First-principles data

* BeO [P42/mnm], Ru substituting for Be, 1 in 16: PET-OMat-S (machine-learned potential) energy of substitution 9.45 eV
* La<sub>3</sub>Cu<sub>2</sub>Al<sub>3</sub> [#11], Zn<sub>Cu</sub>, 1 in every 8 substituted: DFT-r2SCAN energy of substitution -0.31 eV
* LiFeC<sub>2</sub>O<sub>6</sub> [#148], S<sub>O</sub>, 1 in every 24 substituted: DFT-PBEsol (remark: not the ground state) energy of substitution 3.45 eV
* La<sub>6</sub>SnP<sub>2</sub>Se<sub>3</sub> [#2], Cl<sub>Se</sub> (site 1 of 2), 1 in every 9 substituted: DFT-PBEsol energy of substitution 0.34 eV
* Ti<sub>3</sub>Zn<sub>3</sub>N [#227], vanadium replacing Ti, 1 in every 12 substituted: PET-OMat-S (machine-learned potential) energy of substitution 0.68 eV
* Sr<sub>2</sub>Pt<sub>3</sub>AgSn<sub>4</sub> [#115], Ni<sub>Pt</sub> (4-fold site), 1 in every 12 substituted: WC (remark: doubtful: it includes the strain energy of another functional's geometry) energy of substitution 1.12 eV
* InAl<sub>2</sub>N<sub>2</sub>As [#8], S<sub>N</sub> (site 1 of 4), 1 in every 12 substituted: DFT-PBEsol energy of substitution -0.12 eV
* Zn7Se2Te5 [Cm], Bi substituting for Te (site 1 of 5), 1 in 15: DFT-HSE06 (remark: doubtful: it includes the strain energy of another functional's geometry) energy of substitution 2.33 eV
* Ti6Ni7Al16 [Fm-3m], Zn substituting for Al (12-fold site), 1 in 16: DFT-PBEsol energy of substitution 0.49 eV
* Sr<sub>5</sub>Ir<sub>3</sub>O<sub>12</sub> [#189], Mo<sub>Ir</sub>, 1 in every 6 substituted: DFT-PBEsol (remark: doubtful: the cells may be in different spin or electronic states, so their differences needn't come from the stated change) energy of substitution -4.00 eV
* Sc<sub>3</sub>AlO [#221], Zn<sub>Al</sub>, 1 in every 8 substituted: BEEF-vdW (remark: doubtful: it includes the strain energy of another functional's geometry) energy of substitution 0.21 eV
* Ca<sub>3</sub>ZnO [#166], F<sub>O</sub>, 1 in every 7 substituted: DFT (LDA) (remark: doubtful: it includes the strain energy of another functional's geometry) energy of substitution 0.60 eV
* BaCaO2 [Pnma, #62], Sc incorporated on the Ba sublattice (Sc_{Ba}), 1 in 8: PET-OMat-S+D3(BJ) (machine-learned potential) energy of substitution -0.09 eV
* In<sub>2</sub>Ga<sub>5</sub>P<sub>3</sub>Sb<sub>4</sub> [#1], Zn<sub>Ga</sub> (site 3 of 5), 1 in every 15 substituted: DFT-r2SCAN energy of substitution 0.42 eV
* TaNi8 [I4/mmm], Au substituting for Ni (next to 11 Ni and 1 Ta), 1 in 24: DFT-r2SCAN energy of substitution 0.51 eV
* δ′-dititanium nitride, In<sub>Ti</sub>, 1 in every 20 substituted: BEEF-vdW (remark: doubtful: it includes the strain energy of another functional's geometry) energy of substitution 3.48 eV
* Hf<sub>3</sub>ZrC<sub>2</sub> [#166], Nb<sub>Hf</sub>, 1 in every 12 substituted: DFT-HSE06 (remark: doubtful: it includes the strain energy of another functional's geometry) energy of substitution 0.37 eV
* Ir<sub>5</sub>Rh<sub>3</sub> [#65], Ag<sub>Rh</sub> (next to 10 Ir and 2 Rh), 1 in every 12 substituted: DFT-HSE06 (remark: doubtful: it includes the strain energy of another functional's geometry) energy of substitution 1.86 eV
* anti-CdI2-type ditantalum carbide, Gd<sub>Ta</sub>, 1 in every 18 substituted: DFT-PBEsol energy of substitution 2.40 eV
* weissbergite (TlSbS2) [P-1], As substituting for S (site 4 of 4), 1 in 16: DFT-r2SCAN (remark: doubtful: it includes the strain energy of another functional's geometry) energy of substitution 1.97 eV
* Hf<sub>4</sub>CuGaC<sub>2</sub> [#187], Li<sub>Cu</sub>, 1 in every 4 substituted: DFT-PBEsol energy of substitution 0.64 eV
* GeAs<sub>2</sub>Te<sub>4</sub> [#166], Ir<sub>Ge</sub>, 1 in every 4 substituted: DFT-r2SCAN (remark: doubtful: it includes the strain energy of another functional's geometry) energy of substitution 0.10 eV
* Sc<sub>5</sub>Pt<sub>4</sub>Sn [#123], Zr<sub>Sc</sub> (site 3 of 3), 1 in every 20 substituted: OFR2 (remark: doubtful: it includes the strain energy of another functional's geometry) energy of substitution 0.54 eV
* chalcopyrite cadmium silicon diarsenide, Sc<sub>Cd</sub>, 1 in every 8 substituted: DFT-HSE06 energy of substitution -0.44 eV